DFT (r2SCAN) run on Pt3Pd3Ta2Mg4 in P4/mmm, superlattice, 1/1 stacking finished: formation energy from the elements = -0.7 eV per atom
DFT (PBEsol) run on Lu2SbBi in R-3m finished: formation energy from the elements = -0.9 eV per atom
DFT (r2SCAN) run on Pt3TaMg2 in P4/mmm finished: formation energy from the elements = -0.8 eV per atom
DFT (r2SCAN) run on ordered Rb0.5K0.5CuC2 in P-4m2, superlattice, 1/1 stacking finished: formation energy from the elements = 0.2 eV per atom
optB86b-vdW run on RuV5 in Cmmm (remark: doubtful: it includes the strain energy of another functional's geometry) finished: formation energy from the elements = -0.2 eV per atom
DFT (PBEsol) run on Mn2HfAs2 in I4/mmm finished: formation energy from the elements = -0.4 eV per atom
hybrid DFT (HSE06) run on NaAgCdSeS in P3m1, 1 + 1 superlattice finished: formation energy from the elements = -0.7 eV per atom
DFT (PBEsol) run on Ga2Co2Sr in Fddd finished: formation energy from the elements = -0.2 eV per atom
r²SCAN+rVV10 run on IrRuLaAsSi in P4mm, superlattice, 1/1 stacking finished: formation energy from the elements = -1.0 eV per atom
GAM run on Nb2Te2Se in C2/m (remark: doubtful: it includes the strain energy of another functional's geometry) finished: formation energy from the elements = -0.2 eV per atom
DFT (PBEsol) run on PtNiRuV in Pmmm finished: formation energy from the elements = -0.3 eV per atom
DFT-LDA run on AgNi4Hf in F-43m (remark: doubtful: it includes the strain energy of another functional's geometry) finished: formation energy from the elements = -0.4 eV per atom
MACE-MPA-0 (machine-learned potential) run on MoCrAs4 in P-3m1, superlattice, 2/2 stacking (remark: doubtful: it relaxed to a cell whose proportions differ from the given one's by over 8%) finished: formation energy from the elements = -0.1 eV per atom
PET-MAD-S 1.6 (machine-learned potential) run on Nb2TaSiGe in Pmc21, superlattice, 4/4 stacking finished: formation energy from the elements = -0.6 eV per atom
DFT (r2SCAN) run on Pb3S2I2 in C2/m finished: formation energy from the elements = -0.8 eV per atom
r²SCAN+rVV10 run on ordered Sr3Sn0.5Si0.5O in P4/mmm, superlattice, 2/2 stacking finished: formation energy from the elements = -1.6 eV per atom
MS-PBEl run on WC-type ruthenium monoboride finished: formation energy from the elements = -0.3 eV per atom
OFR2 run on ordered Cs1.5Rb0.5KBi in P3m1 (remark: doubtful: it includes the strain energy of another functional's geometry) finished: formation energy from the elements = -0.4 eV per atom
r²SCAN+SOC run on ordered Nb3Te0.5S0.5 in F4132, superlattice, 2/2 stacking finished: formation energy from the elements = -0.2 eV per atom
DFT (r2SCAN) run on La2Ir2Zn in Immm finished: formation energy from the elements = -0.7 eV per atom
DFT-LDA run on ordered SrSi0.5Ge0.5O3 in P4/mmm, superlattice, 1/1 stacking finished: formation energy from the elements = -2.9 eV per atom
rev-vdW-DF2 run on Zr2Ta2SeSTe6 in P3m1, 1 + 1 superlattice finished: formation energy from the elements = -0.8 eV per atom
DFT-LDA run on CdTeSe2 in C2/m finished: formation energy from the elements = -0.2 eV per atom
SevenNet-0 (machine-learned potential) run on Sn2Pb3Sr3O2 in R-3m, superlattice, 1/1 stacking finished: formation energy from the elements = -1.0 eV per atom